## tetragonal Ta-Au compound TaAu5 (P4/mmm)
r²SCAN results
interband ε2 (3 eV): 12
interband ε2 (5 eV): 5.5

## ScPtSi3 (Cmmm)
r²SCAN results
interband ε2 (0.5 eV): 48
interband ε2 (0.75 eV): 33
interband ε2 (1 eV): 27
interband ε2 (1.25 eV): 21
interband ε2 (1.5 eV): 16
interband ε2 (2 eV): 18